With GGA-PBEsol, we obtain for orthorhombic Sn2NiPdCu4 (Pmm2) ((001) plane strained biaxially by -3%, remaining dimensions unchanged) a theoretical band gap of 0.0 eV.